1. As2 Ca1 Zr1 (space group R$\bar{3}$m): r2SCAN with the coupling to phonons Sommerfeld coefficient γ in r2SCAN, with any correction for spin-orbit coupling 1.31 mJ/(mol K²)